Computed values

[PET-OMAD-S+D3(BJ) (machine-learned potential)] C3 I1 N1 (P2₁/m): volume = 18.7 Å³ per atom
[r2SCAN] KNaS (P4/nmm): hole mass (harmonic mean over directions) = 2.759 m_e
[PET-OMat-S (machine-learned potential)] Al1 Fe2 Pd2 (R-3m): bulk modulus = 144 GPa
[HSE06] Al2 Ga1 P2 Sb1 (I-4m2), (001) biaxial strain, ε = +2%: calculated smallest direct gap = 1.715 eV